Simulation summary

| Formula | System | Method | Remark | Result |
|---|---|---|---|---|
| SiH3(NMe2) adsorbed on bare MgO(100) | molecular adsorption, coverage 0.71 nm⁻² | r²SCAN+rVV10 | - | deformation energy of the surface 0.48 eV; adsorbate deformation energy 2.34 eV; interaction energy of the deformed adsorbate and surface -4.05 eV; non-local van der Waals contribution to the adsorption energy -0.38 eV |
| reaction of adsorbed HCl with adsorbed O to form adsorbed OH and adsorbed Cl on molybdenum (321) | - | r²SCAN+rVV10//rev-vdW-DF2 | the same calculation in rev-vdW-DF2 missed its lab check; a lower minimum lies just before the saddle; no saddle was found on the path; the top lies below the separated reactants or products | maximum energy along the proposed reaction path, relative to the separately adsorbed reactants -0.07 eV |
| amorphous In-Ga-Zn-O (In:Ga:Zn = 2:1:3) | In atom (bonded to 4 O and 1 H; to 5 O without the defect; 1.79 Å from the defect) at an O vacancy holding one H (charge -1; as H on metal; the missing O was bonded to 2 In and 2 Zn; nearest metals Zn at 1.9 Å, In at 1.9 Å, Zn at 2.3 Å, In at 2.6 Å and Zn at 3.7 Å) | LAK on r²SCAN geometries | such values missed their lab check, which had only other elements; a learned potential made the glass; it may ionize in a larger cell; metals trap two of the electrons, and in HSE06 such forms are almost never as stable as charge +1 | ¹¹⁵In quadrupolar coupling constant C_Q -251 MHz |
| isolated neutral C–Sn atom pair | lowest-energy state found, classical scattering from the repulsive branch, as a function of c.m. collision energy | scalar-relativistic PBE0 | not checked against measurements | transport cross-section σ$_{tr}$ at E = 100 eV 2.72 Å²; transport cross-section σ$_{tr}$ at E = 300 eV 1.56 Å²; transport cross-section σ$_{tr}$ at E = 1000 eV 0.758 Å²; transport cross-section σ$_{tr}$ at E = 3000 eV 0.330 Å² |